Simulation summary

## monoclinic AlGa₂In₃N₆ in Cm
SevenNet-0 (machine-learned potential) results
elastic-constant Debye temperature TD: 461.9 K

## orthorhombic AsIn₃PSb in Imm2
PET-MAD-S 1.6 (machine-learned potential) results
elastic-constant Debye temperature TD: 233.2 K

## orthorhombic AsIn₂P in Pmn2₁
DFT-PBEsol results
elastic-constant Debye temperature TD: 260.3 K

## trigonal Al₂InN₄Sc in P3m1
DFT-PBEsol results
elastic-constant Debye temperature TD: 541.0 K

## hexagonal AlBaGe in P6̄m2
DFT-PBEsol results
elastic-constant Debye temperature TD: 299.7 K

## β-Hg in I4/mmm
DFT-r2SCAN results
remark: doubtful: it relaxed to a cell whose proportions differ from the given one's by over 8%
elastic-constant Debye temperature TD: 57.79 K
experiment: Debye temperature = 93 K (β (tetragonal))

## tetragonal AgBr₂Na in P4/mmm
DFT-PBEsol results
elastic-constant Debye temperature TD: 180.4 K

## trigonal Ge₂Si in P3m1
DFT-PBEsol results
elastic-constant Debye temperature TD: 406.9 K